Calculations on Ba3Au on amorphous HfO2 with r²SCAN with HSE06 band edges (remark: a learned potential made the glass; doubtful) yield a p-type Schottky barrier height of 4.616 eV.

Calculations on an In$_{0.5}$Ga$_{0.5}$As$_{0.875}$Sb$_{0.125}$/InAlSb (In fraction 0.125) heterostructure, coherently strained to (001)-oriented GaP$_{0.0625}$Sb$_{0.9375}$ with HSE06 + spin-orbit coupling yield a conduction band lineup (In$_{0.125}$Al$_{0.875}$Sb measured from In$_{0.5}$Ga$_{0.5}$As$_{0.875}$Sb$_{0.125}$) of 1.209 eV, a valence band lineup (In$_{0.5}$Ga$_{0.5}$As$_{0.875}$Sb$_{0.125}$ measured from In$_{0.125}$Al$_{0.875}$Sb) of -0.094 eV, a calculated energy gap of In$_{0.5}$Ga$_{0.5}$As$_{0.875}$Sb$_{0.125}$ of 0.171 eV and a calculated energy gap of In$_{0.125}$Al$_{0.875}$Sb of 1.286 eV.

Calculations on a GaSb/AlGaSb (Al fraction 0.5) heterostructure, coherently strained to (110)-oriented GaSb with HSE06 + spin-orbit coupling yield a conduction band lineup (Al$_{0.5}$Ga$_{0.5}$Sb measured from GaSb) of 0.351 eV, a valence band lineup (GaSb measured from Al$_{0.5}$Ga$_{0.5}$Sb) of 0.207 eV, a calculated energy gap of GaSb of 0.593 eV and a calculated energy gap of Al$_{0.5}$Ga$_{0.5}$Sb of 1.152 eV.

With r²SCAN+rVV10 with HSE06 band edges, we obtain for Pnma YF3(010) on Pnma GeSe(001) a valence band lineup (YF$_3$ measured from GeSe) of -5.61 eV and a conduction band lineup (YF$_3$ measured from GeSe) of 3.37 eV.

With r²SCAN+rVV10, we obtain for LaSb(100) (Fm$\bar{3}$m) on a ScAlN$_2$(010) (Pmc2$_1$) [wurtzite (10-10)] substrate a shortest interatomic distance across the interface of 2.30 angstrom and an interface dipole of 1.54 eV.

Calculations on crystalline Mo$_3$Ti on top of a-Al$_2$O$_3$, with 4.5 O/nm² at the interface with r²SCAN with HSE06 band edges (remark: a learned potential made the glass; doubtful) yield a p-type Schottky barrier height of 4.245 eV.

Calculations on MgPd(110) (Pm$\bar{3}$m) on a SiC(110) (F$\bar{4}$3m) substrate with r²SCAN+rVV10 (remark: this method failed a lab check: work of separation) yield an ideal work of separation (W$_{sep}$) of 2.84 J/m².

Calculations on Ni$_3$Si in contact with GaN(10$\bar{1}$0) with r²SCAN yield a specific interfacial energy of 1.97 J/m².

Calculations on ZnSnAs$_2$(110) (I$\bar{4}$2d) on a ZnGeAs$_2$(110) (I$\bar{4}$2d) substrate with HSE06 (remark: not checked against measurements) yield a valence band lineup (ZnSnAs$_2$ measured from ZnGeAs$_2$) of 0.02 eV and a conduction band lineup (ZnSnAs$_2$ measured from ZnGeAs$_2$) of -0.37 eV.

With a dielectric-dependent hybrid + spin-orbit coupling, we obtain for an Y$_{0.5}$Bi$_{0.5}$Sc$_{0.5}$In$_{0.5}$O$_3$/KNbO$_3$ heterostructure, coherently strained to (001)-oriented Y$_{0.5}$Bi$_{0.5}$Sc$_{0.5}$In$_{0.5}$O$_3$ a valence band lineup (Y$_{0.5}$Bi$_{0.5}$Sc$_{0.5}$In$_{0.5}$O$_3$ measured from KNbO$_3$) of 0.520 eV, a calculated energy gap of Y$_{0.5}$Bi$_{0.5}$Sc$_{0.5}$In$_{0.5}$O$_3$ of 4.330 eV and a calculated energy gap of KNbO$_3$ of 2.846 eV.

With r²SCAN+rVV10, we obtain for Pm-3m LaCd(110) on P63/mmc InGaO3(11-20) a shortest interatomic distance across the interface of 2.21 angstrom and an interface dipole of -0.37 eV.

Calculations on Fe$_3$Sc on top of a-ZrO$_2$ with r²SCAN with HSE06 band edges (remark: a learned potential made the glass; doubtful) yield a p-type Schottky barrier height of 4.256 eV.

Calculations on WSe$_2$(0001) (P6$_3$/mmc) on an AlInAs$_2$(112) (P$\bar{4}$m2) [zincblende (110)] substrate with r²SCAN+rVV10 yield an ideal work of separation (W$_{sep}$) of 0.25 J/m², a shortest interatomic distance across the interface of 3.41 angstrom and an interface dipole of -0.05 eV.

Calculations on ScIr in contact with β-Ga$_2$O$_3$($\bar{2}$01) with r²SCAN yield a specific interfacial energy of -1.03 J/m².

Calculations on P21/c Co2Al9(101) on P63/mmc LiO(0001) with r²SCAN+rVV10 yield a shortest interatomic distance across the interface of 1.76 angstrom and an interface dipole of 2.98 eV.

With r²SCAN with hybrid band edges, we obtain for the a-B$_{0.9}$Si$_{0.1}$O$_{1.55}$/GaN heterojunction (remark: a learned potential made the glass; this method failed a lab check: barrier for electrons) a conduction band lineup (B$_{0.9}$Si$_{0.1}$O$_{1.55}$ measured from GaN) of 4.462 eV.

With r²SCAN+rVV10, we obtain for InSe(0001) (P6$_3$/mmc) on a ScAlN$_2$(010) (Pmc2$_1$) [wurtzite (10-10)] substrate an ideal work of separation (W$_{sep}$) of 0.63 J/m², a shortest interatomic distance across the interface of 3.04 angstrom and an interface dipole of 0.63 eV.

With r²SCAN+rVV10 with HSE06 band edges, we obtain for the PtTeS/WSi$_2$N$_4$ vdW heterojunction (remark: unreliable, as it has next to no gap) a conduction band lineup (PtTeS measured from WSi$_2$N$_4$) of -2.199 eV.

Calculations on a Hg$_{0.5}$Cd$_{0.5}$S$_{0.625}$Se$_{0.375}$/ZnSTe (Te fraction 0.75) heterostructure, coherently strained to (001)-oriented ZnS$_{0.25}$Te$_{0.75}$ with HSE06 + spin-orbit coupling yield a conduction band lineup (ZnS$_{0.25}$Te$_{0.75}$ measured from Hg$_{0.5}$Cd$_{0.5}$S$_{0.625}$Se$_{0.375}$) of 1.520 eV, a valence band lineup (Hg$_{0.5}$Cd$_{0.5}$S$_{0.625}$Se$_{0.375}$ measured from ZnS$_{0.25}$Te$_{0.75}$) of -0.575 eV, a calculated energy gap of Hg$_{0.5}$Cd$_{0.5}$S$_{0.625}$Se$_{0.375}$ of 0.875 eV and a calculated energy gap of ZnS$_{0.25}$Te$_{0.75}$ of 1.820 eV.

Calculations on ZrW$_2$(111) (Fd$\bar{3}$m) on a Pd(111) (Fm$\bar{3}$m) substrate with r²SCAN+rVV10 yield an ideal work of separation (W$_{sep}$) of 5.68 J/m², a shortest interatomic distance across the interface of 2.64 angstrom and a contact potential across the interface of -0.39 eV.

With r²SCAN+rVV10, we obtain for K(110) on top of IrSi(011) (MnP type) a separation work of 1.29 J/m², an interfacial work of adhesion (bounded above by 2γ of the metal) of 0.26 J/m², a wetting angle of 0 ° and an interfacial distance of 2.05 angstrom.

With r²SCAN with HSE06 band edges, we obtain for C$_{49}$-TiSi$_2$ in contact with Si(001) (remark: this method failed its lab check) an n-type Schottky barrier height of 0.53 eV and a p-type Schottky barrier height of 0.59 eV.

Calculations on Re(0001) on LiF(001) (rock salt structure) with r²SCAN+rVV10 yield an interfacial distance of 2.83 angstrom.

Calculations on Au(111) on HfO2(001) (tetragonal zirconia structure) with r²SCAN+rVV10 with HSE06 band edges yield an n-type Schottky barrier height of 2.15 eV. Measurements on Au on HfO2 find a Schottky barrier for electrons of 3.7 eV (film, internal photoemission).